According to r2SCAN, an O atom (bonded to 2 In, 1 Ga and 1 Zn; to 1 In, 1 Ga and 1 Zn without the defect; 2.54 Å from the defect) at interstitial H (charge -1; as H on metal; nearest metals Zn at 1.6 Å, Zn at 1.7 Å, In at 3.2 Å, In at 3.2 Å and Ga at 3.3 Å) in amorphous InGaZnO4 (remark: such values missed their lab check; a learned potential made the glass; usually not the lowest form at this charge) has a quadrupole coupling C_Q of ¹⁷O of -2.28 MHz and a field-gradient asymmetry η of 0.63.